DFT results

When LiZnPO4 (No. 82) (+1% [001] uniaxial strain) is calculated with GGA-PBEsol, the electron effective mass is 0.53 m_e.